| crystal | symmetry | case | theory | elastic strain energy [meV/atom] | average in-plane stress (tensile positive) [GPa] |
|---|---|---|---|---|---|
| wurtzite magnesium telluride | - | biaxial ε_∥ = +1%, (0001) plane | r2SCAN meta-GGA | 1.147 | 0.660 |
| InSnTe2 | #123 | biaxial ε_∥ = +0.5%, (001) plane | MACE-MPA-0 (machine-learned potential) | 0.411 | 0.406 |